Computed values

- AlGa$_4$N$_3$As$_2$ (space group P1): HSE06 hybrid DFT mixing energy relative to Al$_5$N$_3$As$_2$ and Ga$_5$N$_3$As$_2$ in the C2 structure -18.18 meV per atom